Computed values

## Ag3AlS4 (I-42m)
OFR2 results
remark: doubtful: it includes the strain energy of another functional's geometry
energy of formation: -0.37 eV/atom

## S3SeVZr (Pm)
rVV10 results
energy of formation: -1.18 eV/atom

## Au5NaZn (I-4m2)
r2SCAN+rVV10 results
remark: doubtful: it includes the strain energy of another functional's geometry
energy of formation: -0.22 eV/atom

## AsBiS3Sb2Te3 (Pm)
LDA results
remark: doubtful: it includes the strain energy of another functional's geometry
energy of formation: -0.14 eV/atom